Calculated properties

We ran RPBE on an N dangling bond (backed by two Si) near the interface of Si3N4 on Si(001) (1.6 Å into the amorphous Si3N4 from interface 1, total charge 0, reaction: N-H → bare N + H in a nearby bond) (remark: one path at one site in one model; the bonds that change differ from those named; not checked against measurements) and found that its activation barrier in the forward direction is 2.14 eV.

When a Si dangling bond (backed by two Si and one Ge, a model of the Pb1 centre) near the interface of SiO2 on strained Si0.75Ge0.25(001), lattice-matched in-plane to Si (1.0 Å into the Si0.75Ge0.25 from interface 1, total charge 0, reaction: Si• + H2S → Si-SH + H) is calculated with HISS (remark: one path at one site in one model; the bonds that change differ from those named; an end point may not be fully relaxed; not checked against measurements), the activation barrier in the forward direction is 1.67 eV, the reverse barrier is 0.19 eV and the reaction energy is 1.48 eV.

When a regular Si-O bond near the interface of SiO2 on 4H-SiC(11-20) (0.2 Å into the 4H-SiC from interface 1, total charge 0, reaction: Si-O + H2O → Si-OH + H-O) is calculated with r2SCAN (remark: one path at one site in one model; may include a change elsewhere in the stack; not checked against measurements), the activation barrier in the forward direction is 3.48 eV.

When a Ge DB backed by three Ge atoms near the Ge(001)/GeO2 interface (1.5 Å into the Ge from interface 2, total charge 0, reaction: Ge• + H2O → Ge-OH + H) is calculated with HISS (remark: one path at one site in one model; more than one step, with one saddle converged; not checked against measurements), the activation barrier in the forward direction is 1.67 eV.